Calculated properties

Crystal  Space group  System  Theory  Result
monoclinic ScBi3As4O16  P2, no. 3  -  SevenNet-0 (machine-learned potential)  atomic volume 13.0 Å^3/atom
rhombohedral BeCd2ZnS4  R3m, no. 160  uniaxial strain ε = -2.4% along [11-20]  PBEsol  total (electronic + ionic) dielectric constant 9.6
trigonal Cd3SSeTe  P3m1, no. 156  -  PBEsol  lowest zone-center optical phonon frequency (negative if imaginary) 26.70 cm^-1; lattice thermal conductivity at 300 K, averaged over x, y and z 4.390 W m-1 K-1; lattice thermal conductivity κ⊥ (normal to c) at 300 K 4.454 W m-1 K-1; lattice thermal conductivity parallel to c (300 K) 4.262 W m-1 K-1; directionally averaged lattice thermal conductivity at 300 K without isotope scattering 4.449 W m-1 K-1
tetragonal ordered Mg0.5Zn0.5S0.5Se0.5  P-4m2, no. 115  biaxial ε∥ = +2%, (001) plane  r²SCAN  a-axis lattice constant 4.081 Å; c-axis length 11.07 Å; density ρ 3.616 g/cm^3; mean distance to the closest neighbouring atom 2.438 Å; shortest Se–neighbor distance in the first coordination shell 2.468 Å; largest Se–ligand distance in the first coordination shell 2.555 Å
tetragonal ordered PbS0.25Se0.5Te0.25  P4/mmm, no. 123  -  PBEsol  ΔEf -0.47 eV atom⁻¹
Rb2Li2CaZnSe4  C222  +1.12% shear strain between [010] and [001]  PBEsol  total (electronic + ionic) dielectric constant 10.8
orthorhombic AlB4N5  Imm2, no. 44  biaxial ε∥ = +2%, (001) plane  r²SCAN  lowest zone-center optical phonon frequency (negative if imaginary) 313.5 cm^-1; lattice thermal conductivity at 300 K, averaged over x, y and z 140.4 W m-1 K-1; directionally averaged lattice thermal conductivity at 300 K without isotope scattering 158.5 W m-1 K-1
γ-TeO2  P212121  -2.4% uniaxial strain along [100]  r²SCAN  strain energy 1.747 meV per atom; applied uniaxial stress (σ > 0 for tension) -1.478 GPa
trigonal Hg3SSe2  P3m1, no. 156  uniaxial strain ε = -0.8% along [11-20]  PBEsol  lowest zone-center optical phonon frequency (negative if imaginary) 16.21 cm^-1
orthorhombic Ag10PtAu  Fmmm, no. 69  -  PBEsol  density of electronic states g(E) within roughly 0.4 eV on either side of the Fermi level 0.279 states/eV per atom
monoclinic InAsS  P2_1/m, no. 11  uniaxial strain ε = +1.6% along [100]  LDA  lowest zone-center optical phonon frequency (negative if imaginary) 31.31 cm^-1
tetragonal Hf3Pd2Zn  P4mm, no. 99  -  HSE06  theoretical band-gap energy 0.00 eV